At the r²SCAN level, interstitial H in amorphous In-Ga oxide (In:Ga = 1:5) (charge +1, as a hydroxyl whose O is bonded to Ga at 2.07 Å, In at 2.24 Å, In at 2.26 Å, with the next O 2.04 Å from H) (remark: a learned potential made the glass; this method's wavenumbers just missed their lab check) shows a harmonic O-H stretch wavenumber of 3534 cm-1, a O-H bond length of 0.978 Å and a Bader charge of H of 0.61 e. According to r²SCAN, H_i in a-InGaZnO4 (charge: -1, species: hydroxyl, metal neighbors of O: Ga 1.88 Å, Zn 2.28 Å, In 2.31 Å, H to next O: 1.58 Å) (remark: a learned potential made the glass; this method's wavenumbers just missed their lab check) has a harmonic O-H stretch wavenumber of 2643 cm-1, a O-H bond length of 1.021 Å and a Bader charge of H of 0.64 e.